DFT results

Pd5Fe3 (space group Cmmm)
functional: r²SCAN
density: 10.32 g/cm³
energy above competing phases: 19 meV/atom
cohesive energy: 4.45 eV/atom
states at Fermi level: 0.61 per eV per atom

cotunnite-type SrH2 (space group Pnma)
functional: r2SCAN+rVV10
density: 3.39 g/cm³
energy above competing phases: -594 meV/atom
cohesive energy: 2.89 eV/atom
observed: density = 3.26 g/cm³ (orthorhombic), cohesive energy = 2.69 eV per atom

KIF4 (space group I4/mcm)
functional: r²SCAN
density: 3.52 g/cm³
energy above competing phases: 0 meV/atom
cohesive energy: 2.98 eV/atom

AlFe3Zr2 (space group P63/mmc)
functional: r²SCAN
density: 6.83 g/cm³
energy above competing phases: -8 meV/atom
cohesive energy: 5.14 eV/atom
states at Fermi level: 0.57 per eV per atom